Compound, Case, Functional, Remark, Result
amorphous Si₃N₄ with 4.3×10¹⁴ cm⁻² NH₂ and 4.3×10¹⁴ cm⁻² NH, "reaction N-[C4H8O]* + HfCp(NMe2)3 → N-Hf(C5H5)(NMe2)2* + [C4H8O]NMe2* (HfCp(NMe2)3 = (cyclopentadienyl)tris(dimethylamido)hafnium) at a full inhibitor layer of butanal (bound by butanal → C4H8O*; 0.9 per nm²), 1.16 nm² cell", ωB97M-V//r²SCAN+rVV10, "not checked against measurements; a structure isn't fully relaxed; from a constrained structure, not a true saddle; its edge-sharing tetrahedra may be unusually reactive; one patch of a glass that a learned potential made; the slab has a lower form", transition-state energy (relative to the separated reactants) 4.50 eV; activation barrier (from the adsorbed state) 5.87 eV
pristine Ru(0001), "reaction Hf(NMe2)4 → C8H23HfN4* + H* (by C-H scission; Hf(NMe2)4 = tetrakis(dimethylamido)hafnium) at a full inhibitor layer of acetic acid (bound by AcOH → C2H3O2* + ½ H2; 7.6 per nm²), less one molecule per cell,, 1.57 nm² cell", rev-vdW-DF2//r²SCAN+rVV10, not checked against measurements; an unconfirmed saddle, "transition-state energy (relative to the separated reactants) 0.67 eV; activation barrier (from the adsorbed state) 1.18 eV; shift of the transition-state energy by the inhibitor (inhibited less uninhibited surface, each at its best site) 3.51 eV"
non-crystalline SiO₂ with 4.1 surface OH groups per square nanometer, "reaction Mo(CO)6 → Mo(CO)5* + CO at a full inhibitor layer of (dimethylamino)trimethylsilane (bound by SiMe3(NMe2) + H* → SiC3H9* + C2H7N; 2.8 per nm²), less one molecule per cell,, 1.45 nm² cell", ωB97M-V//r²SCAN+rVV10, not checked against measurements; one patch of a glass that a learned potential made; the slab has a lower form, "transition-state energy (relative to the separated reactants) 0.64 eV; activation barrier (from the adsorbed state) 1.30 eV; shift of the transition-state energy by the inhibitor (inhibited less uninhibited surface, each at its best site) 0.42 eV; reaction energy (from the separated reactants to the adsorbed products) 0.30 eV; reaction energy (from the separated reactants to the separated products) 0.50 eV"
amorphous HfO2 with 6.7 OH per nm², "reaction O-H* + Ru(EtCp)2 → O-Ru(EtCp)* + EtCpH (Ru(EtCp)2 = bis(ethylcyclopentadienyl)ruthenium) at a full inhibitor layer of butanethiol (bound by BuSH + OH* → C4H9S* + H2O; 3.3 per nm²), 1.19 nm² cell", r²SCAN+rVV10, "not checked against measurements; from a constrained structure, not a true saddle; one patch of a glass that a learned potential made", "transition-state energy (relative to the separated reactants) 0.91 eV; activation barrier (from the adsorbed state) 1.72 eV; shift of the transition-state energy by the inhibitor (inhibited less uninhibited surface, each at its best site) 0.23 eV"
pristine W(110), "reaction HfCp(NMe2)3 → Hf(C5H5)(NMe2)2* + NMe2* (HfCp(NMe2)3 = (cyclopentadienyl)tris(dimethylamido)hafnium) at a full inhibitor layer of hexanethiol (bound by HexSH → C6H13S* + ½ H2; 6.1 per nm²), less one molecule per cell,, 1.48 nm² cell", optB88-vdW//r²SCAN+rVV10, "not checked against measurements; from a constrained structure, not a true saddle; the inhibitors move aside, over an unknown barrier; the reference layer relaxed to a lower form", "transition-state energy (relative to the separated reactants) 8.70 eV; activation barrier (from the adsorbed state) 9.74 eV; shift of the transition-state energy by the inhibitor (inhibited less uninhibited surface, each at its best site) 10.94 eV"
amorphous Al2O3 with 7.2 OH per nm², "reaction O-[C3H9Si]* + Mo(NMe2)4 → O-Mo(NMe2)3* + [C3H9Si]NMe2 (Mo(NMe2)4 = tetrakis(dimethylamido)molybdenum) at a full inhibitor layer of (dimethylamino)trimethylsilane (bound by SiMe3(NMe2) + H* → SiC3H9* + C2H7N; 2.7 per nm²), less one molecule per cell,, 1.11 nm² cell", optB88-vdW//r²SCAN+rVV10, not checked against measurements; an unconfirmed saddle; one patch of a glass that a learned potential made; the slab has a lower form, transition-state energy (relative to the separated reactants) 0.85 eV; activation barrier (from the adsorbed state) 2.03 eV